Simulation summary

Sc4Mn4PbSi3 in I4mm, spins alternating (110) planes / hybrid DFT (HSE06) / computed band-gap energy: 0.00 eV